Computed values

| crystal | case | method | remark | transition level above valence band of 4H-SiC (+1/-1) [eV] |
|---|---|---|---|---|
| interstitial H near the interface of SiO2 on the polar faces of 4H-SiC (model 3) | 2.0 Å into the amorphous SiO2 from interface 2, the C face, (000-1), of 4H-SiC against SiO2, bonded to 1 C at charge +1, bonded to 1 C at charge -1 | r²SCAN | one site in one model; includes a wider rearrangement of the stack; its depth differs with its charge; the same calculation in HSE06 missed its lab check | 0.52 |